| Compound | Case | Theory | Remark | Longitudinal in-plane stress along the cell's 6.79 Å side in an equally strained bulk crystal (tension taken as positive) [GPa] | Bulk stress σ_yy at the same strain (y in-plane and perpendicular to the 6.79 Å cell edge, tension positive) [GPa] | Bulk shear stress magnitude τ at the same strain (in-plane, along the 6.79 Å cell edge) [GPa] |
|---|---|---|---|---|---|---|
| a free-standing (111) film of 5 cation layers cut from cubic P-43m ZrO2 | at -6% biaxial strain, bare, held to its symmetry | r2SCAN+rVV10 | not checked against measurements | -10.94 | -10.97 | 0.03 |